Q: What does r2SCAN+D3(BJ) give for Ga7AlTe3Se5 (P3m1)?
A: The lattice constant a is 3.877 Å and the c-axis length is 32.88 Å.

Task: estimate the HSE06 result for rhombohedral Au1 Cl1 O2 Sr2 (R-3m).
Answer: lattice constant a 4.035 Å, c-axis length 28.46 Å, calculated density 5.459 g/cm^3, mean distance to the closest neighbouring atom 2.331 Å and average distance from Sr to its 3 nearest neighbors 2.405 Å

Q: What does r²SCAN give for Zr_{La} in orthorhombic Cu1 La1 O3 (Ama2) (1 of 8 replaced)?
A: The lattice constant a is 5.399 Å, the lattice constant b is 12.67 Å, the c-axis length is 3.950 Å, the avg. dopant–NN distance (8 neighbors) is 2.269 Å and the volume change per atom is -2.866 %.

Q: What does r²SCAN give for L12 Ni3Fe (Pm-3m)?
A: The lattice constant a is 3.513 Å.
As measured, Ni3Fe (Pm-3m) has a = 3.552 Å (ordered Cu3Au type).

Q: What does r²SCAN give for Ni_{Co} in hexagonal Au1 Co1 O2 (P63/mmc) (1 of 8 replaced)?
A: The lattice constant a is 2.893 Å, the c-axis length is 12.14 Å, the avg. dopant–NN distance (6 neighbors) is 1.970 Å and the volume change per atom is 0.452 %.

Task: estimate the r²SCAN result for Sb_{Pb} (site 1 of 3) in trigonal Pb6 S2 Se3 Te1 (P-3m1) (1 of 24 replaced).
Answer: lattice constant a 4.371 Å, c-axis length 21.35 Å, avg. dopant–NN distance (6 neighbors) 2.915 Å and volume change per atom 0.316 %

Task: estimate the r2SCAN+rVV10 result for triclinic Cr1 Ga1 Se3 (P-1).
Answer: lattice constant a 3.727 Å, lattice constant b 6.292 Å and c-axis length 10.09 Å

Task: estimate the r²SCAN result for Si_{Al} (site 1 of 6) in trigonal ordered In0.25Al0.75As0.875Sb0.125 (P3m1) (1 of 18 replaced).
Answer: lattice constant a 4.118 Å, c-axis length 27.14 Å, avg. dopant–NN distance (4 neighbors) 2.475 Å and volume change per atom -0.132 %

Q: What does PBEsol give for N_{C} (site 1 of 4) in triclinic ordered Si3.5Ge1.5C2 (P1) (1 of 8 replaced)?
A: The lattice constant a is 3.080 Å, the lattice constant b is 4.784 Å, the c-axis length is 13.38 Å and the volume change per atom is -1.363 %.

Q: What does r²SCAN give for Zr substituting for La (6-fold site) in La3Al2 (P4/mbm) (1 in 18)?
A: The lattice constant a is 8.097 Å, the c-axis length is 4.659 Å, the avg. dopant–NN distance (6 neighbors) is 3.073 Å and the volume change per atom is -3.285 %.

Q: What does r²SCAN give for tetragonal Ge1 Hg1 Sb2 (I-42d)?
A: The lattice constant a is 6.384 Å and the c-axis length is 12.38 Å.

Task: estimate the HSE06 result for N_{O} (site 1 of 5) in monoclinic Ba1 Na1 O7 Sc1 Si2 (P21/m) (1 of 14 replaced).
Answer: lattice constant a 6.850 Å, lattice constant b 5.642 Å, c-axis length 8.893 Å, avg. dopant–NN distance (2 neighbors) 1.750 Å and volume change per atom 0.592 %